transition-state theory on HSE06-D3(BJ)//r2SCAN+rVV10 predicts that the reaction C5H13O2Si* + H* → C3H8 + C2H6O2Si* at a full inhibitor layer of trimethoxy(propyl)silane (bound by Si(nPr)(OMe)3 + H* → SiC5H13O2* + CH4O; 1.6 per nm²) on amorphous Ta2O5 with 4.7 OH per nm² (1.27 nm² cell) (remark: r2SCAN+rVV10 missed its lab check on layers' densities and losses; one patch of a glass that a learned potential made; the slab has a lower form; with estimated vibrations) has a log10 of the first-order rate constant of the forward reaction in s⁻¹ at 250 °C of -4.4.